Calculated properties

transition-state theory on PBEsol with r2SCAN+rVV10's prefactor gives a single Ge adatom on the clean (0001) surface of α-quartz SiO$_2$, reconstructed into siloxane bridges (remark: the same calculation in r2SCAN+rVV10 missed its lab check on barriers) a jump rate per path along the easiest diffusion direction at 25 °C of 1.4e+09 s⁻¹, a jump rate per path along the easiest diffusion direction at 100 °C of 6.4e+09 s⁻¹, a jump rate per path along the easiest diffusion direction at 250 °C of 3.6e+10 s⁻¹ and a jump rate per path along the easiest diffusion direction at 400 °C of 9.4e+10 s⁻¹.

B2GP-PLYP-D3(BJ)//ωB97X-D3(BJ) gives the reaction V(NCO)$_4$(g) + e⁻ → V(NCO)$_3$⁺(g) + NCO(g) + 2e⁻ (remark: not checked against measurements) a thermochemical threshold at 0 K of 11.77 eV.

PBEsol + non-self-consistent spin-orbit coupling on rescaled r2SCAN geometries predicts that a freestanding 1.82-nm-thick (111)-oriented thin film of Nb (niobium metal) [No. 229] (number of atomic layers: 19, T: 300 K, transport axis: [1-21]) (remark: not checked against measurements; functionals differ widely on its moments) has a ballistic conductance per unit width G/W of 14.8 G₀/nm, a ballistic electrical conductance divided by cross-section area of 0.637 ×10¹⁵ S/m², a conductance per unit cross section relative to bulk in the ballistic limit of 0.331 and a σ/σ$_{bulk}$ (same constant τ) of 0.133.

HSE06 ΔSCF predicts that an N atom (bonded to 4 Si at 1.75 to 1.93 Å; 2.1 Å from the defect's centre; 4.2 Å into the amorphous Si3N4 from the interface at the N face (000-1) of Al0.25Ga0.75N) at an N vacancy (charge +1; 4.0 Å into the amorphous Si3N4 from the interface at the N face (000-1) of Al0.25Ga0.75N) in a stack of Si3N4 on the polar faces of Al0.25Ga0.75N (remark: atoms' shifts narrowly missed their lab check; one small model of the interface; includes this model's interface dipole) has a N 1s XPS peak shift towards higher binding energy from the mean peak position inside defect-free Al$_{0.25}$Ga$_{0.75}$N of 1.76 eV.